Simulation summary

Formula, Symmetry, Method, Remark, Mixing enthalpy with respect to Imm2 In3N2As and Imm2 Ga3N2As [meV atom⁻¹]
ordered In2.5Ga0.5N2As, "P1, triclinic", vdW-DF2, doubtful: it includes the strain energy of another functional's geometry, 16.97